Computed values

CdF2 (space group P42/mnm) / r²SCAN / fluorite-phase relative energy -47 meV per atom